Calculated properties

Formula  Symmetry  Theory  V/N [Å3/atom]
hexagonal Sn₂MnZr₆  P6̄2m  r2SCAN+rVV10  21.3